Computed values

CdInPS [R3m], donors: 5, acceptors: 5, bias: 0.3 by HSE06 with spin-orbit coupling -> calculated E_g^dir − E_g 0.00 eV, n-side electron DOS mass 0.15 m0